DFT results

compound & expt. & theory & remark & result \\
\hline
amorphous Ti0.6Y0.4O1.8 on GaN & - & r2SCAN with hybrid band edges & a learned potential made the glass; this method failed a lab check: barrier for electrons & electron barrier 1.035 eV \\
interface between Mo and AlN (0001) & - & r2SCAN with HSE06 band edges & this method failed its lab check & electron barrier 2.73 eV; hole barrier 2.88 eV \\
interface between TaV$_2$ and GaP (001) & - & r2SCAN with HSE06 band edges & this method failed its lab check & electron barrier 1.30 eV; hole barrier 0.94 eV \\
Ti$_{0.8}$Tb$_{0.2}$O$_{1.16}$N$_{0.5}$–GaN interface & - & r2SCAN with hybrid band edges & a learned potential made the glass; this method failed a lab check: barrier for electrons; 4f levels left out & electron barrier 0.214 eV \\
Ni(111) on TiO2(101) (rutile structure) & Ni on TiO2 (rutile): Schottky barrier for electrons 1.1 eV (film, 298 K, effective barrier, thermally grown oxide on Ti, current-voltage) & r2SCAN+rVV10 with HSE06 band edges & - & electron barrier 0.59 eV \\